Computed values

When a neutral Pd vacancy (site 2 of 5) in ZrPd14In (space group P4/mmm) (32-atom cell, from the pure elements) is calculated with PBEsol, the formation energy is 1.31 eV.
When In_i[0] in triclinic Y4Ni2InSn4 (space group #2) (vs. pure elements, 33 atoms/cell) is calculated with SOGGA11 (remark: doubtful: it includes the strain energy of another functional's geometry), the formation energy is 2.31 eV.
We ran PET-OMAD-S (machine-learned potential) on N_i[0] in tetragonal W8Mo (space group #139) (27-atom simulation cell, W-rich chemical potentials) and found that its formation energy is 0.65 eV.
When a neutral Se vacancy (site 2 of 2) in Sc4BiAsSe2 (space group P2/m) (32-atom cell, from the pure elements) is calculated with SevenNet-l3i5 (machine-learned potential), the formation energy is 4.15 eV.
We ran HSE06 on Au_Ga[0] in tetragonal AuCu5Ga2 (space group #139) (vs. pure elements, 32 atoms/cell) (remark: doubtful: it includes the strain energy of another functional's geometry) and found that its formation energy is 0.32 eV.
We ran r2SCAN on a neutral As vacancy (5-fold site) in MoAs2 (space group Cmc21) (36-atom cell, As-rich) and found that its formation energy is 2.97 eV.
When P_i[0] in rhombohedral Al6BP7 (space group #160) (vs. pure elements, 42 atoms/cell) is calculated with PBEsol+D3(BJ) (remark: doubtful: it includes the strain energy of another functional's geometry), the formation energy is -0.31 eV.
When a neutral Ga vacancy (site 1 of 3) in Sr2Pt3Ga4Sn (space group P-4m2) (30-atom cell, from the pure elements) is calculated with optB88-vdW (remark: doubtful: it includes the strain energy of another functional's geometry), the formation energy is 1.53 eV.
We ran PBEsol on a neutral Pt vacancy (site 3 of 4) in ScFe2Pt9 (space group P4/mmm) (24-atom cell, from the pure elements) (remark: not the ground state) and found that its formation energy is 1.89 eV.
We ran optB88-vdW on V_Ti[0] in tetragonal Ti2Pt9In (space group #123) (vs. pure elements, 24 atoms/cell) (remark: doubtful: it includes the strain energy of another functional's geometry) and found that its formation energy is 4.05 eV.
When V_O[0] (site 1 of 3) in orthorhombic SrPbHf2O6 (space group #44) (vs. pure elements, 30 atoms/cell) is calculated with SCAN (remark: doubtful: it includes the strain energy of another functional's geometry), the formation energy is 6.41 eV.
We ran OFR2 on Ga_Al[0] in orthorhombic Ga2AlN3 (space group #20) (vs. pure elements, 48 atoms/cell) (remark: doubtful: it includes the strain energy of another functional's geometry) and found that its formation energy is 1.75 eV.
When V_Nb[0] in trigonal NbWTe4 (space group #164) (vs. pure elements, 48 atoms/cell) is calculated with LDA (remark: doubtful: it includes the strain energy of another functional's geometry), the formation energy is 2.68 eV.
We ran SCAN+rVV10 on Cs_i[0] in orthorhombic Cs4Ag2PBi (space group #38) (vs. pure elements, 32 atoms/cell) (remark: doubtful: it includes the strain energy of another functional's geometry) and found that its formation energy is 1.66 eV.
When V_Zr[0] in tetragonal CaZr2Pd9 (space group #123) (vs. pure elements, 24 atoms/cell) is calculated with r²SCAN+SOC (remark: doubtful: it includes the strain energy of another functional's geometry), the formation energy is 5.14 eV.
When a neutral C interstitial in SrGaSi (space group I41md) (30-atom cell, from the pure elements) is calculated with r²SCAN+D3(BJ)-ATM (remark: doubtful: it includes the strain energy of another functional's geometry), the formation energy is 1.68 eV.
We ran SCAN on As_Sb[0] (site 1 of 4) in monoclinic Al8As3Sb5 (space group #6) (vs. pure elements, 64 atoms/cell) (remark: doubtful: it includes the strain energy of another functional's geometry) and found that its formation energy is -0.74 eV.
We ran PET-MAD-S 1.6+D3(BJ) (machine-learned potential) on As_i[0] in tetragonal Al4AsSb3 (space group #121) (vs. pure elements, 32 atoms/cell) and found that its formation energy is 2.56 eV.
When Sc_Zn[0] (12-fold site) in hexagonal ScZn2 (space group #194) (36-atom simulation cell, Zn-rich chemical potentials) is calculated with r2SCAN, the formation energy is 2.09 eV.
We ran r2SCAN on V_Zr[0] (site 2 of 2) in hexagonal Zr4AlC2Sb (space group #187) (vs. pure elements, 32 atoms/cell) and found that its formation energy is 5.49 eV.
When a neutral Ca vacancy in CaRu2P2 (space group I4/mmm) (25-atom cell, from the pure elements) is calculated with PBEsol, the formation energy is 3.29 eV.
When a neutral Sc vacancy (site 2 of 2) in Sc2S3 (space group C2/c) (30-atom cell, Sc-rich) is calculated with PBEsol, the formation energy is 8.49 eV.
When Va_Mo[0] (site 2 of 6) in orthorhombic HfVMo14 (space group #65) (vs. pure elements, 32 atoms/cell) is calculated with r2SCAN, the formation energy is 3.75 eV.
When V_Si[0] (site 11 of 12) in rhombohedral Si6C (space group #160) (42-atom simulation cell, Si-rich chemical potentials) is calculated with r2SCAN, the formation energy is 2.77 eV.
We ran LDA on H_i[0] in tetragonal K2Ca2PAs (space group #99) (vs. pure elements, 24 atoms/cell) (remark: doubtful: it includes the strain energy of another functional's geometry) and found that its formation energy is 1.03 eV.
When V_Al[0] in rhombohedral Mg2ScAu4Al (space group #166) (vs. pure elements, 32 atoms/cell) is calculated with MACE-MPA-0 (machine-learned potential), the formation energy is 1.14 eV.
We ran LDA on a neutral Se vacancy (site 1 of 4) in Mn3Se4Te2 (space group P3m1) (36-atom cell, from the pure elements) (remark: doubtful: it includes the strain energy of another functional's geometry) and found that its formation energy is 1.40 eV.
When V_Ge[0] in triclinic InGeBr3 (space group #2) (vs. pure elements, 30 atoms/cell) is calculated with AM05 (remark: doubtful: it includes the strain energy of another functional's geometry), the formation energy is 0.44 eV.
We ran r2SCAN on V_Ni[0] in hexagonal SrNi2Ge (space group #194) (vs. pure elements, 32 atoms/cell) and found that its formation energy is 0.54 eV.
When V_Si[0] (site 1 of 7) in monoclinic Si7Ge2Sn5 (space group #8) (vs. pure elements, 42 atoms/cell) is calculated with MS2 (remark: doubtful: it includes the strain energy of another functional's geometry), the formation energy is 1.53 eV.
We ran r2SCAN on a neutral Zr-on-Al antisite in Zr3IrRhNiAl3 (space group P3) (27-atom cell, from the pure elements) and found that its formation energy is 1.53 eV.
When a neutral Hf-on-Ga antisite in Hf10Ga6C (space group P-31m) (34-atom cell, from the pure elements) is calculated with PET-OMat-S (machine-learned potential), the formation energy is 2.37 eV.